{"compound": "AlPS4", "space_group": "P222", "method": "DFT (LDA)", "ΔE relative to P-42c [meV atom⁻¹]": 28.03}